Calculated properties

Formula & Space group & Theory & Remark & Result & experiment \\
\hline
ZnHg2I2Br4 & C222 & HSE06 hybrid DFT & - & calculated energy band gap 2.62 eV & - \\
Lu2O2IBr & Pmm2 & r2SCAN meta-GGA & or more & hole effective mass in the heaviest direction 50 mₑ & - \\
VTl3O4 & Imm2 & r2SCAN meta-GGA & - & crystal density 7.69 g/cm3; energy of cohesion 4.46 eV per atom & - \\
Ba2Sr2Ti3GeO12 & R-3m & r2SCAN meta-GGA & without LO-TO splitting & maximum zone-center phonon frequency (no LO-TO splitting) 854 cm^-1 & - \\
Na2As2SeS3 & P1 & r2SCAN meta-GGA & - & crystal density 3.14 g/cm3; formation energy ΔE_cp relative to the most competing phases 8 meV/atom; energy of cohesion 3.11 eV per atom & - \\
Zn2Pt2Ca & I4/mmm & r2SCAN meta-GGA & - & r2SCAN square-wire resistivity ρ (w = 8 nm, T = 300 K) 20.5 μΩ cm & - \\
Bi4InLa2 & P-4m2 & r2SCAN+rVV10 & - & crystal density 8.91 g/cm3; formation energy ΔE_cp relative to the most competing phases 9 meV/atom; energy of cohesion 3.79 eV per atom; DOS(E_F) 0.26 per eV per atom & - \\
TiIrBi & F-43m & r2SCAN+D4 & - & DOS effective mass of electrons m_de 0.60 mₑ; minimum energy separation to the next conduction band for states near the CBM 0.39 eV; smallest principal value of the conduction-band effective mass tensor 0.53 mₑ; largest principal value of the conduction-band effective mass tensor 0.53 mₑ; CB to CB+1 separation ΔE at the CBM k-point 1.11 eV; density of states effective mass of holes m_dh 2.75 mₑ & - \\
RhZr2H2 & I4/mmm & PBEsol with the coupling to phonons & - & electronic heat capacity coefficient γ_el 13.25 mJ/(mol K²) & - \\
PbLi10Si2O10 & C2/m & r2SCAN meta-GGA & - & formation enthalpy -2.36 eV per atom & - \\
In2Se3 & Cc & r2SCAN+rVV10 & - & DOS effective mass of electrons m_de 0.15 mₑ; smallest principal value of the conduction-band effective mass tensor 0.14 mₑ; largest principal value of the conduction-band effective mass tensor 0.17 mₑ; CB to CB+1 separation ΔE at the CBM k-point 0.95 eV; density of states effective mass of holes m_dh 1.28 mₑ; m_h* along the lightest direction 0.29 mₑ & In2Se3 (phase not stated): electron mass 0.24 m_e \\
CuCaO3 & Pm-3m & r2SCAN meta-GGA & the magnetic order is undecided & total magnetic moment per atom 0.05 μ_B/atom & - \\
6H hexagonal perovskite Ta2SrBa3O9 & - & HSE06 hybrid DFT & - & calculated energy band gap 5.69 eV & - \\
LuBeF5 & I212121 & r2SCAN meta-GGA & - & total magnetic moment per atom 0.00 μ_B/atom & - \\
TeO3 & Pnma & r2SCAN meta-GGA & - & crystal density 6.18 g/cm3; formation energy ΔE_cp relative to the most competing phases 17 meV/atom; energy of cohesion 3.61 eV per atom & TeO3 (amorphous, α): density 5.075 g/cm³ (289 K) \\
BaMg2Sb2 & I4/mmm & r2SCAN meta-GGA & - & calculated smallest direct gap 1.02 eV & - \\